Si (space group No. 227), Mo interstitial at the vacancy-type Frank partial, Burgers vector 1/3⟨111⟩, line along ⟨110⟩, fault plane (111), core structure: 5/7 ring, with every atom fourfold, one defect per 15.4 Å of line; DFT-r2SCAN; distance from Mo to its nearest atom (at the core, charge 0) 2.39 Å; Löwdin charge of Mo (at the core, charge 0) 0.16 e; distance of its best site from the core's centre (charge 0) 1.6 Å; excess Voronoi volume of its best site in the clean core (charge 0) 2.8 %
an extra Mo atom in amorphous Al3O3N, charge +3, mean over cells' lowest sites; DFT-r2SCAN (remark: this method missed its lab check; a learned potential made the glass); distance from Mo to its nearest atom 2.03 Å
Ag (space group No. 225), Mo_Ag at the 1/2⟨110⟩ edge dislocation, b = 1/2⟨110⟩, ξ ∥ ⟨112⟩, (111) glide plane, defect repeated periodically every 9.9 Å along the line; DFT-PBEsol; distance from Mo to its nearest atom (in the bulk) 2.84 Å; Löwdin charge of Mo (in the bulk) -0.28 e; Hirshfeld moment of Mo (in the bulk) 1.04 μB
SiC (space group P63mc), Mo on Si's site at the C core of the basal 30° Shockley partial, 4H polytype, Burgers vector 1/3⟨1-100⟩, line along ⟨11-20⟩, glide plane (0001), core structure: glide set, with its core atoms paired along the line, one defect per 12.3 Å of line; DFT-r2SCAN; distance from Mo to its nearest atom (at the core, charge 0) 1.82 Å; Löwdin charge of Mo (at the core, charge 0) 1.10 e; distance of its best site from the core's centre (charge 0) 1.3 Å; excess Voronoi volume of its best site in the clean core (charge 0) 1.2 %